{"formula": "TiBr2* on γ-TiAl(110) with Al termination", "xc": "r2SCAN+rVV10//rev-vdW-DF2", "remark": "the same calculation in rev-vdW-DF2 missed its lab check; the energy of spin polarization is rev-vdW-DF2's; the slab's lower magnetic state isn't used", "formation energy (against Ti(s), HBr(g) and H2(g)) [eV]": -4.15}
{"formula": "single gas-phase pair of neutral Sn and La atoms", "case": "lowest state identified, negative values mean the lanthanum end is negative", "xc": "scalar-relativistic r2SCAN", "dipole moment (0.35 Å apart) [D]": 1.83, "dipole moment (0.4 Å apart) [D]": 1.36, "dipole moment (0.45 Å apart) [D]": 1.10, "dipole moment (0.5 Å apart) [D]": -0.13, "dipole moment (0.6 Å apart) [D]": 2.03, "dipole moment (0.7 Å apart) [D]": 0.32}
{"formula": "interstitial H in amorphous InGaZnO4", "case": "mean over sites", "xc": "HSE06 + transition-state theory with r2SCAN prefactors", "remark": "a learned potential made the glass; not checked against measurements; only 18 of 64 sites gave a value; in r2SCAN it would probably ionise first at some sites; a larger cell would probably lower r2SCAN's barrier at most sites", "log10 of the lowest-barrier hop's rate per second (charge -1, from H on metal to a hydroxyl, at 100 °C)": -2.5, "log10 of the lowest-barrier hop's rate per second (charge -1, from H on metal to a hydroxyl, at 250 °C)": 2.0, "log10 of the lowest-barrier hop's rate per second (charge -1, from H on metal to a hydroxyl, at 400 °C)": 4.6}
{"formula": "Al atom dissolved interstitially in amorphous Nb2O5", "case": "q = +3, cell-to-cell mean", "xc": "PBEsol on r2SCAN geometries", "remark": "not checked against measurements; a learned potential made the glass", "barrier to migrate 10 Å from its lowest site [eV]": 1.94}